cubic ZrFeCo4 (space group F-43m, no. 216), -1.2% biaxial strain in the (001) plane | GGA-PBEsol | calculated band gap 0.00 eV